First-principles data

Crystal  Space group  Case  Theory  Remark  Vacuum work function [eV]
VP4(001)  C2/m  9.8 Å film  LDA  doubtful  5.29